Calculated properties

| Compound | Symmetry | System | Theory | Result |
|---|---|---|---|---|
| tetragonal TaZnAl | P4/nmm, no. 129 | - | sX-LDA | DOS within ~0.2 eV of E_F 0.416 states/eV per atom |
| cubic WCo2 | Fd-3m, no. 227 | - | MS0 | DOS within ~0.2 eV of E_F 0.997 states/eV per atom; degree of spin polarisation around E_F 13.05 %; highest spin moment of any atom 1.495 μ_B |
| rhombohedral ordered Sn0.5Ge0.2Si0.3 | R3m, no. 160 | at 1 GPa | r2SCAN | DOS within ~0.2 eV of E_F 0.122 states/eV per atom |
| tetragonal Rh2NiAl3 | P4/mmm, no. 123 | - | r2SCAN+rVV10 | DOS within ~0.2 eV of E_F 0.390 states/eV per atom |
| Zr2Si3C5 | I-4m2 | - | r2SCAN+rVV10 | DOS within ~0.2 eV of E_F 0.083 states/eV per atom |
| cubic TiPdZnAl | F-43m, no. 216 | - | HSE06 | DOS within ~0.2 eV of E_F 0.377 states/eV per atom; mean carrier speed at the Fermi energy 5.368 10⁵ m/s; G_VRH 41.49 GPa; Young's modulus (Voigt–Reuss–Hill average) 113.4 GPa; elastic tensor component C11 160.8 GPa; elastic tensor component C12 132.8 GPa |
| tetragonal AuNiSn | P4/nmm, no. 129 | on the lattice of CuNiSn | LDA | DOS within ~0.2 eV of E_F 0.554 states/eV per atom |
| orthorhombic PdTeSe | Pmn2_1, no. 31 | - | sX-LDA | DOS within ~0.2 eV of E_F 0.380 states/eV per atom |
| tetragonal Ti4RhPd | P4/mmm, no. 123 | -3% biaxial strain in the (001) plane | r2SCAN | DOS within ~0.2 eV of E_F 0.583 states/eV per atom; E_strained − E_unstrained 12.95 meV/atom; direction-averaged in-plane stress σ_ip (positive for tension) -3.831 GPa |
| rhombohedral La2Al2Te | R-3m, no. 166 | - | mBEEF | DOS within ~0.2 eV of E_F 0.455 states/eV per atom |
| Mg6Al2N | Fm-3m | - | WC | DOS within ~0.2 eV of E_F 0.442 states/eV per atom |
| tetragonal YV2Ge2 | I4/mmm, no. 139 | - | OFR2 | DOS within ~0.2 eV of E_F 0.369 states/eV per atom |
| monoclinic Sr2ZnIn3 | Cm, no. 8 | on the lattice of Sr2MgIn3 | BLYP | DOS within ~0.2 eV of E_F 0.395 states/eV per atom |
| tetragonal FePtNi | I4mm, no. 107 | - | r2SCAN | DOS within ~0.2 eV of E_F 0.708 states/eV per atom; mean carrier speed at the Fermi energy 4.469 10⁵ m/s; degree of spin polarisation around E_F -56.40 %; highest spin moment of any atom 3.212 μ_B |
| cubic PtAg3 | Pm-3m, no. 221 | +3% uniaxial strain along [111] | MS-PBEl | DOS within ~0.2 eV of E_F 0.308 states/eV per atom; E_strained − E_unstrained 6.271 meV/atom; longitudinal stress in uniaxial tension (+) or compression (−) 4.420 GPa |
| rhombohedral BaCaPdGa | R3m, no. 160 | - | PBEsol | DOS within ~0.2 eV of E_F 0.938 states/eV per atom; G_VRH 8.43 GPa; Young's modulus (Voigt–Reuss–Hill average) 22.48 GPa; elastic tensor component C11 53.73 GPa; elastic tensor component C12 35.93 GPa; elastic tensor component C13 12.08 GPa |